First-principles data

Al3InN4 [No. 215], at 4.5 GPa
functional: PBE
remark: without LO-TO splitting
highest Γ-point phonon frequency: 683 cm⁻¹

BaPb2S3 [No. 164]
functional: PBEsol
remark: without LO-TO splitting
highest Γ-point phonon frequency: 239 cm⁻¹

Zn2Cd3S4Te [No. 119]
functional: PBEsol
remark: without LO-TO splitting
highest Γ-point phonon frequency: 294 cm⁻¹

Ga4P3As [P-4m2], -0.8% biaxial strain in the (001) plane
functional: SevenNet-l3i5 (machine-learned potential)
remark: without LO-TO splitting
highest Γ-point phonon frequency: 334 cm⁻¹